DFT results

At the HSE06 on r2SCAN geometries level, an In atom (with a share of the trapped electrons; neighbours O at 2.06 and 2.14 Å; nearest metal Zn at 2.56 Å; 2.48 Å from the defect) at an O vacancy holding one H (charge -1; as H on metal; the missing O was bonded to 2 In and 1 Ga; nearest metals Ga at 2.0 Å, In at 2.6 Å, In at 2.9 Å, Ga at 2.9 Å and Zn at 3.3 Å) in reduced-density amorphous InGaZnO4 (ρ = 5.53 g cm⁻³) (remark: such values missed their lab check, which had only other elements; a learned potential made the glass; metals trap two of the electrons, and in HSE06 such forms are almost never as stable as charge +1) shows a nuclear quadrupole interaction constant C_Q(¹¹⁵In) of -591 MHz and an EFG asymmetry parameter η of 0.85.